Simulation summary

* Zr2Zn2Bi2Ba3Na2O7 in I4/mmm: a learned potential, on slabs that it relaxed and DFT didn't area-weighted surface energy of the Wulff shape (MLIP-relaxed slabs, no DFT relaxation) 0.64 J/m^2, relative area of the predominant {hkl} family on the equilibrium crystal shape (ECS), from MLIP-optimized slabs without DFT reoptimization 46 %, flatness of the Wulff polyhedron based on surface slabs relaxed only with a machine-learned force field 1.81, elongation of the equilibrium crystal shape from slabs relaxed with a machine-learned potential rather than DFT 1, equilibrium morphology sphericity (slabs optimised by ML potential, not by DFT) 0.85